Simulation summary

GGA-PBEsol run on YCuS2(100) surface (space group Pnma, no. 62), 13.3 Å slab finished: surface energy = 0.57 J/m2
PET-OMat-S (machine-learned potential) run on VWSn(101) surface (space group I4/mmm, no. 139), 9.4 Å slab finished: surface energy = 1.90 J/m2
r2SCAN+SOC run on Ti4Rh5Al(110) surface (space group P4/mmm, no. 123), 8.2 Å slab (remark: doubtful: it includes the strain energy of another functional's geometry) finished: surface energy = 2.10 J/m2
GGA-PBEsol run on Ba5SnS6(010) surface (space group C2/m, no. 12), 13.3 Å slab finished: surface energy = 0.60 J/m2